We ran LC-ωPBE-D3(BJ)/SMD//B3LYP-D4 with no outer waters on the aqueous equilibrium [Zn(H2O)6]²⁺ + HS⁻ ⇌ [Zn(HS)(H2O)4]⁺ + 2 H2O (ligand, in any protonation state: sulfide) (remark: the same calculation in ωB97M-V/SMD missed its lab check; the method's mean absolute error on like measurements is 8.8 log units) and found that its log10 of the complex formation constant at 25 °C is 15.2.